Computed values

With r2SCAN meta-GGA, we obtain for TaN (tantalum(III) nitride) (Fm-3m) (in tension along [111], other stresses relaxed) (remark: in r2SCAN the structure is unstable, or nearly so, even before it's strained) a minimum Ta–N distance at maximum stress among atoms that are neighbors in the unstrained crystal of 2.54 Å and a length of the longest original Ta–N bond at the stress maximum of 2.54 Å.
Calculations on gaseous Ta(NEtMe)5 with PBE0-D3(BJ) yield a shortest Ta-N bond length (center to ligand) of 1.977 Å, a max. Ta-N bond length (central atom to ligand) of 2.040 Å, an IAO atomic charge at the Ta center of 1.52 e and a QTAIM charge on the central Ta of 2.68 e.
With ωB97X-D3(BJ), we obtain for gaseous Ta(NH2)3⁻ (doublet, anion of: triamidotantalum) (remark: more diffuse functions might bind the anion more; the ion is at best metastable) a shortest center-to-ligand Ta-N distance of 2.017 Å, a longest Ta(center)–N(ligand) distance of 2.025 Å, a smallest ∠(N–Ta–N) of 118 deg and a largest ∠N–Ta–N of 121 deg.
With PBE0-D3(BJ), we obtain for gaseous [Ta(NH2)5]2 a shortest Ta-N bond length (center to ligand) of 1.996 Å, a max. Ta-N bond length (central atom to ligand) of 2.291 Å, an IAO atomic charge at the Ta center of 1.66 e, a QTAIM charge on the central Ta of 2.86 e and a separation of the two central atoms of 3.564 Å.